{"compound": "Bi3B5O12", "space_group": "Pnma, orthorhombic", "method": "r2SCAN+rVV10", "C11 [GPa]": 158, "C12 [GPa]": 40.3, "C13 [GPa]": 52.0, "C22 [GPa]": 148, "C23 [GPa]": 35.4, "C33 [GPa]": 128}
{"compound": "CuTiGe", "space_group": "Pnma, orthorhombic", "method": "r2SCAN meta-GGA", "interband contribution to ε2 at 3 eV": 15, "interband contribution to ε2 at 5 eV": 10}
{"compound": "LiPm2IrO6", "space_group": "P21/c", "method": "r2SCAN shifted to the HSE06 gap", "refractive index in the long-wavelength limit": 2.54, "high-frequency relative permittivity": 6.46, "refractive index at a wavelength of 589 nm": 2.37, "long-wavelength refractive-index anisotropy": 0.223, "birefringence (λ = 589 nm)": 0.854, "direct-transition absorption onset at α = 1 × 10⁴ cm⁻¹ [eV]": 1.60}
{"compound": "Cs2PoS2", "space_group": "Cmc21", "method": "r2SCAN+rVV10", "theoretical band gap Eg [eV]": 1.23}
{"compound": "RhLiKF5", "space_group": "C2/c, monoclinic", "method": "r2SCAN shifted to the HSE06 gap", "refractive index in the long-wavelength limit": 1.57, "high-frequency relative permittivity": 2.46, "refractive index at a wavelength of 589 nm": 1.60, "long-wavelength refractive-index anisotropy": 0.084, "birefringence (λ = 589 nm)": 0.118, "constringence": 27}
{"compound": "ordered Ba1.5Sr0.5BeO3", "space_group": "P-3m1, trigonal", "method": "r2SCAN shifted to the HSE06 gap", "ordinary index no at 589 nm (E ⊥ c)": 1.84, "refractive index at 589 nm for light polarized along c": 1.90}
{"compound": "InPd2Ho2", "space_group": "P4/mbm, tetragonal", "method": "r2SCAN meta-GGA", "ħω_p (intraband, unscreened) [eV]": 3.82, "minimum unscreened plasma energy over polarizations [eV]": 3.43, "first (lowest) plasmon energy [eV]": 12.89, "quasi-static Q_LSPR (−ε1/ε2) at 633 nm": 0.17, "total solar absorptance of an opaque surface [%]": 40, "fraction of daylight transmitted by a 10-nm-thick film [%]": 32}
{"compound": "CaP4", "space_group": "P2_1/c, monoclinic", "method": "r2SCAN meta-GGA", "electron effective mass m* [mₑ]": 0.80}
{"compound": "Mg3Tl2Cl8", "space_group": "C2/m, monoclinic", "method": "r2SCAN+rVV10 shifted to the HSE06 gap", "nb(589 nm)": 1.79, "refractive index at 589 nm for light polarized along c": 1.80, "index of refraction for 589 nm light polarized perpendicular to the bc-plane": 1.85}
{"compound": "Cu2InAl3", "space_group": "P-4m2", "method": "r2SCAN meta-GGA", "product of resistivity and electron mean free path along the least favourable axis [×10⁻¹⁶ Ω m²]": 11.4}
{"compound": "AmNa2IO6", "space_group": "R-3, rhombohedral", "method": "r2SCAN meta-GGA", "formation energy relative to the convex hull [meV atom⁻¹]": 81, "cohesion energy [eV per atom]": 3.92, "crystallographic density Dx [g/cm³]": 6.37, "SOC-corrected formation energy [eV per atom]": -1.653}
{"compound": "Au4Mg3Y2", "space_group": "P-3m1, trigonal", "method": "r2SCAN meta-GGA", "reflectance (λ = 450 nm) [%]": 49, "reflectance (λ = 550 nm) [%]": 62, "reflectance (λ = 633 nm) [%]": 67, "reflectance (λ = 650 nm) [%]": 68}
{"compound": "YRhAu2", "space_group": "I4/mmm", "method": "r2SCAN meta-GGA", "ħω_p (intraband, unscreened) [eV]": 3.69, "minimum unscreened plasma energy over polarizations [eV]": 3.35, "first (lowest) plasmon energy [eV]": 7.53, "total solar absorptance of an opaque surface [%]": 45, "fraction of daylight transmitted by a 10-nm-thick film [%]": 20, "spectral width of the indefinite-permittivity range [eV]": 0.00}
{"compound": "SnPb2Cl6", "space_group": "P4_2/mnm, tetragonal", "method": "r2SCAN shifted to the HSE06 gap + SOC", "theoretical offset of the absorption onset above the band gap [eV]": 0.21, "direct-transition absorption onset at α = 10 × 10⁴ cm⁻¹ [eV]": 3.20, "α_dir(589 nm) [per μm]": 0.00, "η_max of an ideal 0.5 μm thick solar cell (direct transitions only) [%]": 5.5}
{"compound": "CaAsP", "space_group": "Pm, monoclinic", "method": "r2SCAN meta-GGA", "bulk-to-shear modulus ratio": 1.54, "speed of longitudinal sound waves [km s⁻¹]": 5.27, "S-wave velocity VS [km s⁻¹]": 3.11, "mean sound speed [km s⁻¹]": 3.44, "ΘD [K]": 367, "κph,min [W/mK]": 0.82}
{"compound": "LaTaN2", "space_group": "Pnma", "method": "r2SCAN meta-GGA", "theoretical energy gap including spin-orbit interaction [eV]": 0.00}
{"compound": "C12H6O4·2H2O", "space_group": "P-1, triclinic", "method": "r2SCAN + SOC", "valence-band spin splitting [meV]": 0.00, "spin-splitting parameter α of the valence band [eV Å]": 0.00, "conduction-electron spin splitting [meV]": 0.00, "CB spin-splitting coefficient α [eV Å]": 0.00}
{"compound": "Ti6RhS12", "space_group": "C2/m, monoclinic", "method": "r2SCAN meta-GGA", "formation energy [eV per atom]": -1.45}
{"compound": "SnSO4 (stannous sulfate)", "space_group": "P-1, triclinic", "method": "r2SCAN+rVV10", "in-plane effective electron mass m*e,∥ [mₑ]": 0.70, "DOS effective mass md* of the conduction band [mₑ]": 1.2, "effective density of states in the conduction band at 300 K [cm⁻³]": 3.5e+19, "CB1–CB2 separation [eV]": 0.19, "hole effective mass [mₑ]": 1.2, "in-plane effective mass of holes [mₑ]": 1.6}
{"compound": "Fe2LaAs2", "space_group": "I4/mmm, tetragonal", "method": "r2SCAN meta-GGA", "d ln M/d ln V": 0.63, "bulk modulus (K) [GPa]": 85.8}
{"compound": "Sr5OS4", "space_group": "I4, tetragonal", "method": "r2SCAN+rVV10", "C11 [GPa]": 120, "C12 [GPa]": 31.4, "C13 [GPa]": 20.4, "C33 [GPa]": 110, "C44 [GPa]": 28.6, "C66 [GPa]": 39.5}
{"compound": "BiAs (bismuth arsenide)", "space_group": "Fm-3m, cubic", "method": "r2SCAN+rVV10", "number of 6s electrons per bismuth atom in filled states": 1.9, "normalized first moment of the occupied Bi 6s projected density of states about EF [eV]": -10.94, "number of 6p electrons per bismuth atom in filled states": 2.6, "normalized first moment of the occupied Bi 6p projected density of states about EF [eV]": -3.77, "number of 4s electrons per arsenic atom in filled states": 1.8, "normalized first moment of the occupied As 4s projected density of states about EF [eV]": -10.60}
{"compound": "PbEu2S3", "space_group": "P-3m1", "method": "r2SCAN+rVV10", "real permittivity ε′ at 633 nm": 6.8, "optical dielectric constant (imaginary part, 633 nm)": 2.9}
{"compound": "ScInTeSe", "space_group": "R3m", "method": "r2SCAN+rVV10 shifted to the HSE06 gap", "refractive index in the long-wavelength limit": 3.28, "high-frequency relative permittivity": 10.7, "refractive index at a wavelength of 589 nm": 4.12, "long-wavelength refractive-index anisotropy": 0.169, "birefringence (λ = 589 nm)": 0.121, "direct-transition absorption onset at α = 1 × 10⁴ cm⁻¹ [eV]": 1.89}